crystal, system, theory, remark, result
amorphous In-Zn mixed oxide with a molar In-to-Zn ratio of 2:1, "Zn atom (bonded to 4 O; 3.45 Å from the defect) at an O vacancy (charge 0; the missing O was bonded to 2 In and 2 Zn; nearest metals In at 1.7 Å, Zn at 2.2 Å, In at 2.4 Å, Zn at 2.6 Å and Zn at 3.3 Å)", HSE06 on r²SCAN geometries, such values missed their lab check; a learned potential made the glass, nuclear quadrupole coupling constant C_Q of ⁶⁷Zn 33.2 MHz
reaction Al(dmap)I2* → AlI2* + dmap* on Al/Ni-terminated NiAl(110), dmap: 1-dimethylamino-2-propoxide, rev-vdW-DF2, "this method missed its lab check; a bond is so stretched that an adsorbate may be little more than its pieces; the barrier may be far too high, as the path may not begin at the reactant's lowest pose; DFT didn't follow the whole path", energy barrier for the surface reaction from the adsorbed initial state 1.04 eV
wurtzite GaN with 16.7% Be and 16.7% Si on the cation sublattice, "no applied stress, one SQS realization with cell contents Ga32Be8Si8N48", r²SCAN, not checked against measurements, thickness-mode electromechanical coupling coefficient kt² 0.8 %
adsorbed layer of hydrogen atoms on the Si termination of hexagonal-phase MoSi2(10-11), periodic surface cell of 1.07 square nanometres, r²SCAN+rVV10//rev-vdW-DF2, not checked against measurements; the surface itself rearranges, "average formation energy per adsorbed species at 23.4 per square nanometre, relative to H2 in the gas phase -0.12 eV"